1. BaLa2HfO6, (001) film, about 9 Å thick (on the ordered crystal's own axes): HSE06@PBE ionization energy 5.07 eV
2. W [Im-3m]: DFT-PBEsol density of states within about 0.4 eV of the Fermi level 0.483 states/eV per atom
3. Zr3HfO8 [Amm2], neutral Zr vacancy (site 1 of 2), 24-atom cell: DFT-PBEsol net spin moment of the cell 4 μB, largest spin moment on one atom 0.622 μB
4. ZrGeTe4 [Cmc21], sheet, thickness 1 layer: PBE+D3(BJ) electron effective mass 0.44 electron masses
5. Ta2NbC3 [Immm]: DFT (LDA) density of states within about 0.2 eV of the Fermi level 0.314 states/eV per atom
6. ordered PtGe0.5Si0.5 (100) surface [Pmn21], film 5.5 angstroms in thickness: DFT-PBEsol surface energy 1.53 J/m²
7. ordered In0.5Ga0.5Se [P-3m1]: PET-MAD-S 1.6+D3(BJ) (machine-learned potential) (remark: without LO-TO splitting) highest zone-center phonon 269 cm⁻¹
8. ordered Cd0.4Zn0.6Se0.6Te0.4 [Cm]: DFT-PBEsol lattice constant a 7.315 Å, lattice constant b 4.223 Å, lattice constant c 17.57 Å